We ran DFT (r2SCAN) on Hf2NiIr5 (Pbam) and found that its per-atom electron population of the occupied Hf(5d) states is 3.1, its hafnium 5d band centre (filled states only, Fermi level at zero) is -3.30 eV, its per-atom electron population of the occupied Ni(3d) states is 8.8, its nickel 3d band centre (filled states only, Fermi level at zero) is -1.82 eV, its per-atom electron population of the occupied Ir(5d) states is 7.9 and its iridium 5d band centre (filled states only, Fermi level at zero) is -3.07 eV.
When RbZnIn₂Br₅ (I4/mcm) is calculated with r2SCAN+rVV10, the per-atom electron population of the occupied In(5p) states is 0.9, the per-atom electron population of the occupied Br(4p) states is 5.5 and the normalized first moment of the occupied Br 4p projected density of states about the VBM is -2.59 eV.
We ran DFT (r2SCAN) on Rh3IrCu (P-1) and found that its per-atom electron population of the occupied Rh(4d) states is 8.2, its rhodium 4d band centre (filled states only, Fermi level at zero) is -2.99 eV, its per-atom electron population of the occupied Ir(5d) states is 7.8, its iridium 5d band centre (filled states only, Fermi level at zero) is -3.69 eV, its per-atom electron population of the occupied Cu(3d) states is 9.7 and its copper 3d band centre (filled states only, Fermi level at zero) is -2.74 eV.
When La6Co2Al (Immm) is calculated with DFT (r2SCAN), the per-atom electron population of the occupied Al(3p) states is 2.1 and the aluminum 3p band centre (filled states only, Fermi level at zero) is -1.39 eV.
When Ba₂HIO₆ (Cm) is calculated with DFT (r2SCAN), the per-atom electron population of the occupied O(2p) states is 5.1 and the normalized first moment of the occupied O 2p projected density of states about the VBM is -1.99 eV.
When CsZn₂In₂F₇ (R32) is calculated with DFT (r2SCAN), the per-atom electron population of the occupied Cs(5p) states is 6.0, the normalized first moment of the occupied Cs 5p projected density of states about the VBM is -8.24 eV, the per-atom electron population of the occupied Zn(3d) states is 9.9, the normalized first moment of the occupied Zn 3d projected density of states about the VBM is -6.09 eV, the per-atom electron population of the occupied In(5s) states is 1.6 and the normalized first moment of the occupied In 5s projected density of states about the VBM is -2.51 eV.
When C16H18CuN4O12 (P-1) is calculated with r2SCAN+rVV10, the per-atom electron population of the occupied C(2p) states is 2.3, the normalized first moment of the occupied C 2p projected density of states about the VBM is -6.30 eV, the per-atom electron population of the occupied O(2p) states is 4.8 and the normalized first moment of the occupied O 2p projected density of states about the VBM is -4.25 eV.
When C₁₂H₁₀MgO₅S (C2/c) is calculated with r2SCAN+rVV10, the per-atom electron population of the occupied H(1s) states is 0.6, the normalized first moment of the occupied H 1s projected density of states about the VBM is -6.33 eV, the per-atom electron population of the occupied C(2p) states is 2.8, the normalized first moment of the occupied C 2p projected density of states about the VBM is -4.91 eV, the per-atom electron population of the occupied O(2p) states is 5.0 and the normalized first moment of the occupied O 2p projected density of states about the VBM is -4.23 eV.